| compound | space group | system | method | remark | result |
|---|---|---|---|---|---|
| Mo-S vacancy pair on neighboring sites in free-standing single-layer 2H-MoS₂ | - | - | rev-vdW-DF2 | such values missed their lab check | (1+/0) thermodynamic transition level above the valence band edge -0.08 eV; (1+/0) thermodynamic transition level below the conduction band edge 1.81 eV; Fermi-level position of the +1/0 charge-state transition, with the vacuum level as zero -6.24 eV; (0/1-) thermodynamic transition level above the valence band edge 1.04 eV; (0/1-) thermodynamic transition level below the conduction band edge 0.68 eV; Fermi-level position of the 0/-1 charge-state transition, with the vacuum level as zero -5.12 eV |
| Si(110), with one H on each top Si atom | - | etch step (*Si)SiF3 + HF(g) → *SiH + SiF4(g) (HF breaking the last Si-Si back bond; once the site has reacted with 2 HF), 1.25 nm² cell | rev-vdW-DF2//r2SCAN+rVV10 | r2SCAN+rVV10 missed its lab check on barriers; may include the relief of strain in an etched pit | E(TS) − E(adsorbed products) 4.02 eV |
| gas-phase dissociative electron attachment e⁻ + InMe(nBu) → InMe⁻ + nBu | - | - | CCSD(T)//ωB97X-D3(BJ) | not checked against measurements | thermochemical threshold at 0 K 0.74 eV |
| dissociation of adsorbed AlH₃Br into adsorbed AlH₂Br and H on Mo(110) | - | - | harmonic transition-state theory on rev-vdW-DF2 | this method missed its lab check on barriers | base-10 logarithm of the per-site reverse rate constant in s⁻¹ at 300 °C and unit coverages 11.6 |
| 4H-SiC | P63mc | C on Si's site next to interstitial H, on the hexagonal site of Si, net spin 0 μB at charge +1 and 1 μB at charge 0, in a metastable form at charge +1 | HSE | such barriers missed their lab check, and real ones can be far lower | ΔE_b for electron capture, q = +1 (classical, from potential energy curves along the configuration coordinate) 1.73 eV; E_b (Marcus), electron capture, q = +1 1.38 eV; classical thermal barrier for hole capture from the 1D configuration-coordinate model, starting charge state 0 0.90 eV; Marcus-theory energy barrier to hole capture, initial charge 0 0.92 eV |
| CHCHC_ads → CHC_ads + CH_ads step on the Ru/Si-terminated surface of CsCl-type RuSi(110) | - | - | r2SCAN+rVV10//rev-vdW-DF2 | not checked against measurements | ΔE_r (each adsorbed species calculated separately) 0.94 eV |
| SiH₂F₂(a) → SiH₂F(a) + F(a) on NiSi(111)-Ni/Si | - | - | RPBE//rev-vdW-DF2 | the reactant is unbound in this method, so this means little | activation energy (E_a) relative to the adsorbed reactant state 0.77 eV |
| wurtzite GaN with Ca on 33.3% of the cation sites and Nb on 16.7% of the cation sites | - | stress-free, one quasi-random Ga24Ca16Nb8N48 cell, single domain | HSE | the same calculation in r2SCAN+rVV10 missed its lab check; uncertain, as one strain is very soft; functionals disagree widely | d33 5.1 pm/V |
| clean (001) face of TiSi₂ in the C54 structure | - | surface Ti atom (bonded to 8 Si, and to F of the adsorbate; 0.1 Å above the adsorbate-free surface's top heavy atom; one of 2 alike) beside reacted hexafluorobutadiene (split into C4F3 (on Si and Ti) and 3 × F (on Ti)), adsorbed at an areal density of 0.64/nm² | r2SCAN ΔSCF on r2SCAN+rVV10 geometries | its lab check passed, but had no case like this; the thin slab distorts; the surface is metastable, as it has a lower form; other products may be lower | ΔBE(Ti 2p3/2) vs. the substrate peak 1.11 eV; Ti 2p3/2 CLS in the initial-state approximation, relative to the substrate peak 1.31 eV; ΔBE_final(Ti 2p3/2) vs. substrate peak -0.20 eV |
| gaseous ZnH(OH)⁺ | - | doublet, cation of: hydrido(hydroxo)zinc | ωB97X-D3(BJ) | - | distance from central Zn to ligand H 1.503 Å; Zn–O distance 2.010 Å; angle between the Zn–H and Zn–O bonds 179 degrees |
| Ga dangling-bond centre with two As and one O neighbours near the interface of Al₂O₃ and cation-terminated In₀.₅Ga₀.₅As(001) | - | 0.5 Å into the In0.5Ga0.5As from interface 2, the lower cation-terminated (001) face of In0.5Ga0.5As against Al2O3, total charge 0, reaction: Ga-H + H2O → Ga-OH + H2 | RPBE | one path at one site in one model; an end point may not be fully relaxed; not checked against measurements | IS energy vs. isolated neutral passivated site + H₂O(g) 0.23 eV |
| NH₂/NH-terminated β-Si₃N₄(0001) (6.0 NH₂ nm⁻², 6.0 NH nm⁻²) | - | band of the torsion of NH2 bonded to N (mixed with the skeletal bend at Mo bonded to four F and two N; one mode per cell) at the reacting site after the step N-MoF5* + N2H4 → N-MoF4(NHNH2)* + HF (earlier: MoF6 binds at N-H and loses F as HF; one surface proton had also moved), A_cell = 1.5 nm² | r2SCAN+rVV10 | not checked against measurements; the product may have lower forms; less sure, as it couples to atoms that were held | infrared intensity I_⊥ (per cell, field perpendicular to the surface plane) 0.7 km/mol |
| Al-doped polar orthorhombic (Pca2_1) HfO₂ with Al on 6.25% of cation sites, compensating vacancies on 1.56% and uncompensated vacancies on 3.12% of the O sites | - | fully relaxed (zero stress), one Hf₃₀Al₂O₆₁ SQS realization, single ferroelectric domain, Voigt axes 1 ∥ long lattice vector and 3 ∥ P counted from fluorite | HSE | not checked against measurements | C11 354 GPa; C22 395 GPa; C33 398 GPa; C23 133 GPa; C13 107 GPa; C12 137 GPa |
| the coincidence interface of Cu(111) with Ru(0001) | - | matched at 13:12 surface cells, rotated by 16.1°, Ru strained by -2.7% and -2.7% | GGA-PBEsol | not checked against measurements; an idealized interface | cleavage work within the copper, leaving the interfacial copper layer attached 3.36 J m⁻² |
| hydroxylated m-ZrO₂(1̄11) with 4.5 × 10¹⁴ bridging OH/cm² | - | reaction C4H9S* + H* → BuSH at a full inhibitor layer of butanethiol (bound by BuSH + OH* → C4H9S* + H2O; 3.0 per nm²), slab cell with a surface area of 1.33 nm² | transition-state theory on optB88-vdW//r2SCAN+rVV10 | r2SCAN+rVV10 missed its lab check on layers' densities and losses | Arrhenius parameter E_a for the forward rate constant at 250 °C 0.74 eV; 250 °C rate constant in the forward direction, as log10(k/s⁻¹) 6.1; log10 of the reverse rate constant in s⁻¹ at 250 °C 12.4; E_a,des of the gaseous product at 250 °C (Arrhenius) 1.06 eV; 250 °C desorption rate constant of the gaseous product, as log10(k/s⁻¹) 7.6 |
| bare Ge(001)-2×1 | - | band of the bend of GeH bonded to three Ge (2 modes per cell) at the reacting site after the step Si2H6(g) → Si2H5* + H* (at neighbouring atoms of two dimers in one row (bare Ge and bare Ge)), A_cell = 2.6 nm² | r2SCAN+rVV10 | the product may have lower forms | intensity-weighted mean harmonic frequency 558 cm⁻¹; harmonic frequency of the deuterated isotopologue (D replacing H) 398 cm⁻¹ |
| gas-phase reaction HfCpCl3 + SiH3NHSiH3 → Hf(N(SiH3)2)CpCl2 + HCl | - | second reactant: a molecular model of an imide bridge; surface modeled: silicon nitride | r2SCAN-D4//ωB97X-D3(BJ) | not checked against measurements; the saddle lies below the separated products | activation enthalpy at 298 K relative to the separated reactants on the singlet surface 64.1 kJ mol⁻¹ |
| a-InGaZnO₄ (cooling rate 270 K/ps) | - | O atom (bonded to 3 In and 1 Ga; 2.82 Å from the defect) at an O vacancy (charge +2; the missing O was bonded to 1 In and 2 Zn; nearest metals Zn at 1.9 Å, Zn at 2.3 Å, In at 2.4 Å, Zn at 3.3 Å and In at 3.3 Å) | r²SCAN | such values missed their lab check; a learned potential made the glass | NQCC C_Q for ¹⁷O -2.73 MHz; η (EFG) 0.49 |
| bare Pt(111) | - | one impact of a neutral 6.8 eV Xe atom, incident at 30° from the normal, on a line that passes 1.27 Å from Pt at the top and 1.59 Å from Pt at the top, slab at 0 K, at the moment of the greatest force on the projectile | r2SCAN+rVV10 on r2SCAN geometries | not checked against measurements; one trajectory, not a mean | potential energy with respect to the substrate at rest and the projectile at infinite separation 3.15 eV |
| amorphous SiO2 with 4.1 OH per nm² | - | Mo(CO)6 adsorbed on a full inhibitor layer of bis(dimethylamino)dimethylsilane (bound by SiMe2(NMe2)2 + H* → SiC4H12N* + C2H7N; 2.1 per nm²), 1.45 nm² cell | transition-state theory on HSE06-D3(BJ)//r2SCAN+rVV10 | not checked against measurements; one patch of a glass that a learned potential made; the slab has a lower form; with estimated vibrations | Arrhenius E_a for molecular desorption at 250 °C 0.48 eV; log10[k_des,mol (s⁻¹)] at 150 °C 10.6; log10[k_des,mol (s⁻¹)] at 250 °C 11.8; log10[k_des,mol (s⁻¹)] at 350 °C 12.5 |
| trigonal Te | #152 | oxygen on a lattice site (O_{Te}) | HSE | a charge may not be stable; this method missed its lab check | highest stable defect charge state 0.00 e; lowest stable defect charge state -2 e |
| ZnO in the flat-layer P6_3/mmc-type hexagonal structure (planarity imposed), 33.3% of cation sites occupied by Mg | - | in-plane cell vectors of the wurtzite phase's (0001) plane scaled by +1% biaxial strain, one special quasi-random Zn₃₂Mg₁₆O₄₈ cell | GGA-PBEsol | not checked against measurements | film energy relative to the wurtzite-type film 148.7 meV per formula unit |
| He–Mg pair (neutral atoms, isolated) | - | lowest electronic state found, unrestricted calculation | scalar-relativistic r2SCAN | - | number of excess majority-spin electrons at a distance of 0.6 Å 0.00; number of excess majority-spin electrons at a distance of 0.7 Å 0.00; number of excess majority-spin electrons at a distance of 0.8 Å 0.00; number of excess majority-spin electrons at a distance of 0.9 Å 0.00; number of excess majority-spin electrons at a distance of 1 Å 0.00; number of excess majority-spin electrons at a distance of 1.1 Å 0.00 |
| clean (111) surface of copper in comparison with amorphous SiO₂ bearing 4.1 OH per square nanometer | - | initial uptake of tetrakis(dimethylamido)zirconium after the inhibitor acetic acid (100 Pa; a full layer wherever it stays), P_prec = 10 Pa | transition-state theory on r2SCAN+rVV10 (no better than guessing on published processes) | this method missed its lab check on sticking probabilities; first steps on ideal surfaces, not a film's selectivity; one patch of a glass that a learned potential made; the limits are for a further step that takes 1 s or no time; the slab has a lower form; this approach missed its lab check on selectivity; uptake on Cu(111) is rough; uptake on SiO2 is rough | log10 uptake-rate ratio, Cu(111) over SiO₂, at 150 °C (lower bound) -11.4; log10 uptake-rate ratio, Cu(111) over SiO₂, at 250 °C (lower bound) -9.1; maximum log10 ratio of uptake rates, Cu(111) over SiO₂, at 150 °C (upper bound) -2.7; maximum log10 ratio of uptake rates, Cu(111) over SiO₂, at 250 °C (upper bound) -2.0 |
| In₂O₃ with an amorphous structure | - | In atom (neighbours O at 2.08, 2.11, 2.14, 2.18 and 2.30 Å; nearest metal In at 3.21 Å; 2.23 Å from the defect) at an O vacancy (charge +1; the missing O was bonded to 4 In; nearest metals In at 1.9 Å, In at 2.2 Å, In at 2.2 Å, In at 2.7 Å and In at 4.0 Å) | r²SCAN | a learned potential made the glass; it may ionize in a larger cell; this form is never the stable one in HSE06 | s-orbital spin population in the atom's PAW sphere 0.002 electrons; n_p↑ − n_p↓ within the atomic PAW sphere 0.001 electrons; d-orbital spin population in the atom's PAW sphere 0.004 electrons |
| reaction Al(iPr-amd)I* → AlI* + iPr-amd* on Al/Ni-terminated NiAl(110) | - | iPr-amd: N,N'-diisopropylacetamidinate | harmonic transition-state theory on optB88-vdW//rev-vdW-DF2 | the same calculation in rev-vdW-DF2 missed its lab check on barriers; the saddle has no imaginary mode on a rigid slab; the barrier may be far too high, as the path may not begin at the reactant's lowest pose; DFT didn't follow the whole path | base-10 logarithm of the per-site reverse rate constant in s⁻¹ at 300 °C and unit coverages 9.6 |
| a single Ru adatom on monolayer 1T-HfS2 | - | unreacted with the surface | rev-vdW-DF2 | the same calculation in r2SCAN+rVV10 missed its lab check | atomic binding energy to the surface, referenced to the atom in vacuum (positive if bound) 4.91 eV |
| defect complex of an oxygen vacancy and an added nitrogen atom near the a-HfO₂/a-In₃GaZn₂O₈ heterointerface | - | in the amorphous In₃GaZn₂O₈, 0.5 Å away from interface 2 | HISS | one site in one model; the glass itself may hold the carrier; includes a wider rearrangement of the stack; the same calculation in HSE06 missed its lab check | thermodynamic transition level ε(+1/-1) relative to the valence band maximum of amorphous In₃GaZn₂O₈ 2.79 eV |
| clean Ru(0001) | - | reaction Hf(NEtMe)4 → C12H31HfN4* + H* (by C-H scission; Hf(NEtMe)4 = tetrakis(ethylmethylamido)hafnium) at a full inhibitor layer of butylphosphonic acid (bound by BuPO3H2 → PC4H10O3* + ½ H2; 5.7 per nm²), less one molecule per cell,, slab cell with a surface area of 1.57 nm² | rev-vdW-DF2//r2SCAN+rVV10 | not checked against measurements; from a constrained structure, not a true saddle; the reference layer relaxed to a lower form | apparent activation energy relative to the separated reactants 3.32 eV; activation barrier relative to the adsorbed state 3.93 eV; E_TS(inhibited) − E_TS(uninhibited), each at its best site 6.03 eV |
| the gas-phase dissociative electron attachment e⁻ + LaO(OH) → LaO⁻ + OH | - | - | B2GP-PLYP-D3(BJ)//ωB97X-D3(BJ) | not checked against measurements | thermochemical threshold at 0 K 3.73 eV |
| gaseous W(O)Me | - | name: methyloxotungsten | ωB97M-V//ωB97X-D3(BJ) | - | 2S+1 (ground state) 4 |
| gas-phase dissociative ionization e⁻ + HfMeF → HfMe⁺ + F + 2 e⁻ | - | - | ωB97M-V//ωB97X-D3(BJ) | not checked against measurements; the spin-orbit correction may lower a closed shell slightly too much; spin-contaminated | thermochemical threshold at 0 K 13.18 eV |